Simulation summary

Formula & Case & Theory & Remark & Lowest barrier for a single hop [eV] \\
\hline
excess Ta atom in non-crystalline Cu50Zr50 & largest interstitial voids as initial sites, relaxed, arithmetic mean over sites & r²SCAN & this method missed its lab check; a learned potential made the glass; single hops understate the barrier to diffusion & 0.88 \\